crystal	space group	functional	remark	average DOS within approximately ±0.4 eV of the Fermi level [states/eV per atom]	spin polarisation in the vicinity of the Fermi level [%]	maximum local spin moment [μB]
CoCrCuS<sub>4</sub>	No. 16	r2SCAN	doubtful	0.351	-94.21	1.928